* Ta(CH<sub>3</sub>)<sub>2</sub>(NH) adsorbed on (10-11)-oriented ε-TaN terminated by nitrogen atoms: rev-vdW-DF2 q<sub>Bader</sub>(ads) -0.45 e, work function shift on adsorption at 1 adsorbate per 1.12 nm² -0.58 eV, highest harmonic vibrational frequency of the adsorbate 3302 cm^-1
* NiCl2 adsorbed on Al/Ni-terminated NiAl(110) precovered with 3.2 CH3CH(CH2)CH3 per nm², 0.94 nm² cell: rev-vdW-DF2 (remark: it may split as it lands) q<sub>Bader</sub>(ads) -1.32 e, adsorbate-induced work function change 0.46 eV, highest harmonic vibrational frequency of the adsorbate 364 cm^-1
* Ni(PF<sub>3</sub>)<sub>4</sub> on Ni/Si-terminated NiSi(111) with 2.6 preadsorbed N(CH<sub>3</sub>)<sub>2</sub> per nm², 1.54 nm² surface supercell: rev-vdW-DF2 q<sub>Bader</sub>(ads) -0.07 e, adsorbate-induced work function change 0.14 eV, highest harmonic vibrational frequency of the adsorbate 895 cm^-1
* Ru(acac)3 adsorbed on Ru(0001) precovered with 5.7 CO per nm², 1.59 nm² cell, acac: acetylacetonate: rev-vdW-DF2 q<sub>Bader</sub>(ads) -0.41 e, adsorbate-induced work function change -1.62 eV, highest harmonic vibrational frequency of the adsorbate 3112 cm^-1